CdO(100) (Fm-3m) covered by YIr2(100) (Fd-3m) by r2SCAN+rVV10 with HSE06 band edges (remark: this method failed a lab check: a barrier's change between two metals on one substrate) -> electron injection barrier -0.750 eV, hole injection barrier 1.63 eV
Pb2ZrTiO6(110) (I4mm) [perovskite (100)]/CaMg2Bi2(0001) (P-3m1) by r2SCAN+rVV10 with HSE06 band edges -> valence band lineup (Pb2ZrTiO6 measured from CaMg2Bi2) -3.50 eV